Computed values

α-cristobalite SiO<sub>2</sub>(101) with a single-silanol density of 4.9 nm⁻², band of the antisymmetric deformation of CH3 bonded to Si (6 modes per cell) at the reacting site before the step O-SiMe3* + MgCp2 → O-Mg(C5H5)* + Si(C5H5)Me3 (earlier: SiMe3(NMe2) binds at O-H and loses NMe2 as HNMe2), 1.6 nm² supercell by r2SCAN+rVV10 (remark: such values missed their lab check in r2SCAN+rVV10) -> harmonic wavenumber (intensity-weighted mean) 1455 cm-1, harmonic wavenumber with D in place of H 1049 cm-1